DFT results

| Crystal | Space group | System | Method | Remark | Result |
|---|---|---|---|---|---|
| Sc<sub>2</sub>RhPd | Immm, No. 71 | - | GGA-PBEsol | - | average volume per atom 17 A^3/atom |
| Hf2ZrNbN4 | P-6m2 | - | r²SCAN | - | D(E) averaged from about 0.2 eV below to about 0.2 eV above E<sub>F</sub> 0.357 states/eV per atom |
| Ca<sub>2</sub>MgS<sub>3</sub> | Immm, No. 71 | - | WC | - | polycrystalline transverse sound velocity 4.070 km/s; elastic-constant Debye temperature T<sub>D</sub> 486.7 K |
| ZrSnO4 | C2/c | - | SevenNet-0 (machine-learned potential) | - | average volume per atom 12 A^3/atom |
| AgCu<sub>3</sub> | P4/mmm, No. 123 | Zn-for-Ag substitution (Zn<sub>Ag</sub>), 12.5% Zn-doped | r²SCAN | - | D(E) averaged from about 0.4 eV below to about 0.4 eV above E<sub>F</sub> 0.264 states/eV per atom |
| ordered Ga<sub>0.2</sub>Sc<sub>0.4</sub>Al<sub>0.4</sub>N | C2/m, No. 12 | - | WC | doubtful: it includes the strain energy of another functional's geometry | formation enthalpy -1.3 eV atom⁻¹ |
| Zr<sub>2</sub>InSn | P4/mmm, No. 123 | - | r2SCAN+rVV10 | - | D(E) averaged from about 0.4 eV below to about 0.4 eV above E<sub>F</sub> 0.496 states/eV per atom |
| ZrRh<sub>5</sub>In<sub>4</sub> | P4/mmm, No. 123 | - | GGA-PBEsol | without LO-TO splitting | ω<sub>max</sub>(Γ) 224 cm^-1 |
| PtPdRb$_{2}$O$_{4}$ | Amm2 | (010) surface plane, 7.3-Å-thick slab | r²SCAN | - | average distance from each atom to its closest neighbor 2.156 Å; film thickness (nucleus to nucleus) 4.644 Å; shortest interatomic distance d<sub>min</sub> 1.949 Å |
| ScPd9Ag2 | P4/mmm | neutral Ag-on-Pd antisite (site 1 of 4), 24-atom cell, from the pure elements | HSE | doubtful: it includes the strain energy of another functional's geometry | formation energy E<sub>f</sub> 0.6 eV |
| RbFeS2 | Immm | Ni substituting for Fe, 1 in 8 | GGA-PBEsol | - | theoretical widest DOS gap near the Fermi level E<sub>F</sub> 0.260 eV; theoretical electronic gap between occupied and empty levels 0.260 eV |
| CaZn<sub>2</sub>Si<sub>2</sub> | I4/mmm, No. 139 | Al-for-Si substitution (Al<sub>Si</sub>), on 1 of 10 sublattice sites | r²SCAN | - | a-axis length 4.194 Å; c-axis lattice parameter 10.24 Å; ⟨d⟩ from the doped site to its 5 NNs 2.510 Å; relative variation of the volume per atom 0.705 % |
| rock-salt SrPo | - | (001) surface plane, film thickness 13.5 Å | GGA-PBEsol | - | electron affinity 2.8 eV |
| La<sub>3</sub>BiSe<sub>2</sub> | P-3m1, No. 164 | - | HSE | - | theoretical band gap 0.0 eV |
| V15Al | Pm-3m | neutral B interstitial, 32-atom cell, V-rich | r²SCAN | - | formation energy E<sub>f</sub> 0.4 eV |
| Hf3TiS4Se4 | Cm | sheet, 2 layers | HSE03 | - | ionization energy 6.1 eV |
| Mg<sub>6</sub>ZnGa | I4/mmm, No. 139 | Li-for-Ga substitution (Li<sub>Ga</sub>), on 1 of 5 sublattice sites | HSE | doubtful | substitution energy E<sub>sub</sub> 0.0 eV |
| Cs<sub>2</sub>MgI<sub>4</sub> | I4/mmm, No. 139 | (100) surface plane, film thickness 14.5 Å | TASK | - | electron affinity 1.0 eV |
| Ba<sub>3</sub>SrTa<sub>2</sub>O<sub>9</sub> | P-3m1, No. 164 | Cs-for-Ba substitution (Cs<sub>Ba</sub>) (12-fold site), 16.7% Cs-doped | r²SCAN | - | theoretical widest DOS gap near the Fermi level E<sub>F</sub> 3.803 eV; theoretical electronic gap between occupied and empty levels 0.000 eV |
| AgNCO | P2<sub>1</sub>/m, No. 11 | Mg-for-Ag substitution (Mg<sub>Ag</sub>), on 1 of 8 sublattice sites | HSE06+D3(BJ) | doubtful: it includes the strain energy of another functional's geometry | substitution energy E<sub>sub</sub> -1.7 eV |
| Pd<sub>5</sub>Cu<sub>2</sub>Sb | Fmmm, No. 69 | - | LDA | - | D(E) averaged from about 0.4 eV below to about 0.4 eV above E<sub>F</sub> 0.533 states/eV per atom |
| Cd2Pb2P3Sb | C2 | - | PET-MAD-S 1.6 (machine-learned potential) | - | incompressibility 50 GPa |
| Ag<sub>2</sub>Zn<sub>3</sub>Al<sub>2</sub> | C2/m, No. 12 | neutral B interstitial defect (B<sub>i</sub>), vs. pure elements, 28 atoms/cell | MACE-MPA-0 (machine-learned potential) | - | formation energy E<sub>f</sub> 1.5 eV |
| Ru<sub>4</sub>Ir<sub>4</sub>Co | - | (100)-cut slab, film thickness ~8 Å, plane indexed on the ordered lattice, Pt replacing the outermost Ir atoms | LDA | - | net spin moment 0.1 μB/atom |